First-principles data

[DFT (r2SCAN)] orthorhombic ZnCoSc (Pnma): ρ × λ (worst axis) = 43.3 ×10⁻¹⁶ Ω m²
[DFT (r2SCAN)] orthorhombic RuMnY (Imma): number of electrons in occupied 4d states per Y atom = 2.2, band center ε_4d − EF of occupied Y states = -1.99 eV, number of electrons in occupied 3d states per Mn atom = 5.5, band center ε_3d − EF of occupied Mn states = -2.99 eV, number of electrons in occupied 4d states per Ru atom = 7.5, band center ε_4d − EF of occupied Ru states = -2.07 eV
[DFT (r2SCAN)] orthorhombic SnPdDy (Pnma): average interband ε₂ between 800 and 2500 nm = 19
[r²SCAN+rVV10 shifted to the HSE06 gap] monoclinic CuRbCl₄ (C2/c): RI at 589 nm (3° from the c axis) = 2.49, refractive index along the b axis at 589 nm = 2.79, index of refraction at 589 nm approximately perpendicular to the bc-plane = 3.44
[hybrid DFT (HSE06)] Cs2PaI2Br4 (C2/m): calculated minimum direct energy gap = 3.24 eV
[r²SCAN+rVV10] triclinic RuGd₆Cl₁₀ (P1̄): conduction-band effective mass at 18° from [101̄] = 11 m_e, conduction-band effective mass at 12° from [11̄1] = 16 m_e, conduction-band effective mass at 11° from [111] = 32 m_e
[r²SCAN+rVV10 shifted to the HSE06 gap] triclinic C₄H₁₃NO₆P₂Zn (P1̄): n∞ = 1.59, high-frequency dielectric constant = 2.53, refractive index at a wavelength of 589 nm = 1.60, optical anisotropy Δn in the long-wavelength limit = 0.023, Δn at 589 nm = 0.023, Abbe's number = 70
[hybrid DFT (HSE06)] rhombohedral MgVC₂O₆ (R3̄): calculated minimum direct energy gap = 4.06 eV
[DFT (r2SCAN)] hexagonal Cr₂P (dichromium phosphide) (P6̄2m): bulk elastic modulus = 108 GPa
[r²SCAN+rVV10] monoclinic PtLa₃NTe (P2₁/m): N(EF) with SOC = 0.27 per eV per atom
[DFT (r2SCAN)] tetragonal MgAs₂ (I4₁22): electron band mass = 0.18 m_e
[DFT (r2SCAN)] Y2Ni15Ru2 (R-3m): net magnetic moment μ = 0.56 μB/atom
[r²SCAN+rVV10] trigonal AgCsB₂Br₈ (P3̄): electron DOS effective mass = 0.48 m_e, conduction band effective density of states Nc at 300 K = 8.2e+18 cm^-3, energy offset of the second conduction band from the first = 0.98 eV, mh* = 2.8 m_e, hole DOS effective mass = 9.3 m_e, Nv at 300 K = 7.1e+20 cm^-3
[DFT (r2SCAN)] cubic AlIrCrV (F4̄3m): minimum chromium–aluminum bond distance d_min = 2.59 Å, minimum vanadium–chromium bond distance d_min = 2.59 Å, minimum vanadium–iridium bond distance d_min = 2.59 Å
[r²SCAN shifted to the HSE06 gap + spin-orbit coupling] CsSnBi (P63mc): refractive index perpendicular to the c axis at 589 nm = 3.74, RI at 589 nm (along c) = 3.21
[r²SCAN+U] rhombohedral SnZrMn₂O₆ (R3): magnetic Curie temperature = 42 K, magnetic ordering temperature in the mean-field approximation = 63 K, Weiss temperature = -93 K, total magnon bandwidth W_mag = 7.4 meV